{"formula": "a single Mo adatom on W(110) with Cu in a quarter of its top layer", "xc": "r²SCAN+rVV10", "remark": "the added element's arrangement is assumed", "minimum adatom–W distance in the ground-state adsorption geometry [angstrom]": 2.40, "vertical distance above the outermost atom of the clean surface, at the minimum-energy site [angstrom]": 1.82, "atoms-in-molecules (AIM) charge at the lowest-energy site [e]": -0.06, "adatom spin moment magnitude (Hirshfeld) at the preferred adsorption site [μB]": 0.00}